Simulation summary

## cubic AlPt (P2<sub>1</sub>3, cubic), isolated 0.73 nm thick (100) slab, 6 atomic layers, both faces Al/Pt-terminated and cut 0.92 Å above the next Al/Pt layer, with 4.2 O atoms/nm² adsorbed in an ordered layer on the top face
r2SCAN results
relaxed interlayer spacing d_1,2 (layers numbered from the top): 0.783 Å
relaxed interlayer spacing d_2,3 (layers numbered from the top): 1.664 Å
relaxed interlayer spacing d_3,4 (layers numbered from the top): 0.856 Å